DFT results

Within PBEsol on r²SCAN+rVV10 geometries, a rutile TiO2 supercell (8 formula units) with 1 Y and 1 P substituting for Ti atoms (lowest-energy configuration in the search, zero-stress geometry, symmetry P1, a ≤ b along the parent rutile axes) (remark: not checked against measurements) is found to have a mean Born effective charge Z*aa of P of 3.99 e, a ⟨Z*bb⟩ of P of 3.91 e, a site-averaged BEC of P along c of 4.45 e, a mean Born effective charge Z*aa of O of -2.46 e, a ⟨Z*bb⟩ of O of -2.59 e and a site-averaged BEC of O along c of -2.99 e.

Within HSE06-D3//r²SCAN+rVV10, HF/a-Al2O3 (7.2 F nm⁻²) (undissociated, 0.90 molecules/nm²) (remark: not checked against measurements; one small patch, and a learned potential made the glass; the surface is metastable, as it has a lower form; at best metastable, as a reacted form is lower in r2SCAN+rVV10; a bond of the surface opens) is found to have a ΔE_ads (negative means binding) of -0.89 eV.

the reaction TiI* → Ti* + I* on Si-terminated TiSi(210) (axes b < c < a) was studied in harmonic transition-state theory on r²SCAN+rVV10//rev-vdW-DF2 (remark: the same calculation in rev-vdW-DF2 missed its lab check on barriers), where its decadic logarithm of the forward rate coefficient in s⁻¹ at 200 °C equals 0.7, its decadic logarithm of the forward rate coefficient in s⁻¹ at 300 °C equals 2.8, its decadic logarithm of the forward rate coefficient in s⁻¹ at 400 °C equals 4.2 and its log10 of the backward rate constant in site⁻¹ s⁻¹ at 300 °C and unit coverages equals 12.9.

A Hf substitutional on Zr in zirconia in Pca2_1, orthorhombic was studied in DFT-HSE06, where its d_min(Hf–O), q = +2 equals 2.00 Å, its distance of the Hf atom from the lattice site, charge +2 equals 0.30 Å, its d_min(Hf–O), q = 0 equals 2.05 Å and its distance of the Hf atom from the lattice site, charge 0 equals 0.01 Å.

Within DFT-r2SCAN, an O atom (bonded to 3 In and 1 Ga; 3.35 Å from the defect) at an O vacancy holding two H (charge +2; as one H on metal and a hydroxyl; the missing O was bonded to 3 In and 1 Ga; nearest metals In at 2.1 Å, In at 2.2 Å, Ga at 2.3 Å, In at 2.4 Å and Ga at 3.4 Å) in InGaZnO4 (amorphous) (remark: not checked against measurements; a learned potential made the glass; without the cell's charged background, about 0.2 eV higher per unit of positive charge; with the core hole its sign may differ) is found to have a ΔEB(O 1s, initial state) with respect to the pristine-film O average of 0.55 eV and an initial-state ΔBE(O 1s) vs. the same atom without the defect of 0.09 eV.

Within ωB97M-V//ωB97X-D3(BJ), gaseous B(OH2) (name: aquaboron) is found to have a B 2p character of the vertically ionized orbital of 92 %, a share of the vertical-ionization hole orbital not accounted for by the isolated atoms' occupied shells of 7 % and a root-mean-square radius of the orbital emptied on vertical ionisation of 1.5 Å.

Within transition-state theory on HSE06-D3(BJ)//r²SCAN+rVV10, tricarbonyl(trimethylenemethane)ruthenium adsorbed on a full inhibitor layer of acetic acid (bound by AcOH + OH* → C2H3O2* + H2O; 3.4 per nm²) on amorphous SiO2 with 4.1 OH/nm² (surface cell area 1.45 nm²) (remark: not checked against measurements; one patch of a glass that a learned potential made; the slab has a lower form; with estimated vibrations) is found to have an activation energy of non-dissociative desorption at 250 °C (Arrhenius) of 0.53 eV, a decadic logarithm of the molecular desorption rate constant in s⁻¹ at 150 °C of 11.2 and a decadic logarithm of the molecular desorption rate constant in s⁻¹ at 250 °C of 12.4.

the gas-phase dissociative electron attachment e⁻ + SiMe2Br → SiMeBr + CH3⁻ was studied in CCSD(T)//ωB97X-D3(BJ) (remark: not checked against measurements), where its 0 K thermochemical limit for the reaction equals 2.30 eV.

one added water molecule (whole or as two hydroxyls) in amorphous In-Zn oxide (In:Zn = 1:3) (at a site beside a void where it rests at charge 0 as two hydroxyls, with O bonded to Zn at 2.00 Å, Zn at 2.20 Å, In at 2.30 Å, and O bonded to Zn at 2.04 Å, Zn at 2.15 Å, Zn at 2.19 Å) was studied in DFT-r2SCAN (remark: a learned potential made the glass; not checked against measurements, and a related check on crystals missed; one site in one model; includes a lasting rearrangement of the glass), where its dissociation energy ΔE_diss (intact molecule → two hydroxyls) equals -0.11 eV.

The reaction [C5H14NSi]* + AlCl3 → Cl* + [C5H14NSi]AlCl2* at a full inhibitor layer of (dimethylamino)trimethylsilane (bound by SiMe3(NMe2) → SiC5H14N* + ½ H2; 2.0 per nm²) on clean W(110) (A = 1.48 nm², P = 10 Pa) was studied in transition-state theory on r²SCAN+rVV10 (remark: not checked against measurements; a higher saddle may lie on the way; from a constrained structure, not a true saddle; other bonds change too; with estimated vibrations), where its log10(net TOF / s⁻¹) at 150 °C, without competing reactions equals -7.0, its log10(net TOF / s⁻¹) at 250 °C, without competing reactions equals -3.4 and its log10(net TOF / s⁻¹) at 350 °C, without competing reactions equals -2.4.

An O atom (bonded to C, and to Cu of the surface) of intact adsorbed MeCHO on clean Cu(111) (surface concentration Γ = 1.14 nm⁻²) was studied in PBEsol ΔSCF on r²SCAN+rVV10 geometries, where its BE(O 1s) relative to the Fermi edge with single-line experimental calibration equals 531.79 eV.

Within DFT-r2SCAN, H_i defect in amorphous In-Ga-Zn oxide, cation ratio In:Ga:Zn = 10:1:1 (site average) (remark: a learned potential made the glass; not checked against measurements; leaves out levels buried in the valence band, so may be too shallow; some of its traps are shallow in r2SCAN, and may ionise in a larger cell) is found to have a filled Kohn-Sham defect level relative to the conduction band minimum (charge -1, as a hydroxyl beside two trapped electrons) of -0.08 eV.

Within ωB97M-V/SMD//B3LYP-D4, the first transition state in the aqueous cleavage of the Si-O bond of Si(OH)2-O in the ring Si(OH)2O(SiH2O) (a cluster model of strained SiO2) by H3PO4 (3 further explicit waters, etchant at 1 mol/L, associative path; at this point: Si-O forms) is found to have a Si-O WBO (bond to leaving group) of 0.63, an IAO atomic charge at the Si centre of 1.89 e, a leaving-oxygen IAO charge of -1.01 e and a Si-O Wiberg bond order (forming bond) of 0.19.

an adsorbed cobalt cluster of 3 atoms on clean InP(110) (lowest-energy configuration found, surface reaction allowed) was studied in r²SCAN+rVV10 (remark: this method missed its lab check; an atom lies within the surface; it reacts with the surface, and a lower structure may well be missing), where its energy gain per atom on clustering of isolated adatoms (positive if clustering is favorable) equals 0.87 eV and its E_bind per atom, free-atom reference (positive = stable) equals 3.82 eV.

La-doped wurtzite AlN with La on 16.7% of cation sites (fully relaxed, single Al40La8N48 SQS) was studied in r²SCAN+rVV10, where its ε⊥^S (static, E ⊥ c) equals 11.21 and its static dielectric constant along c at fixed strain equals 13.11.

*AlHCl2 → *AlHCl + *Cl on the Al/Ir-terminated IrAl(110) facet was studied in harmonic transition-state theory on RPBE//rev-vdW-DF2, where its log10 of the probability of reaction per surface impingement from the gas at 300 °C equals 0.0.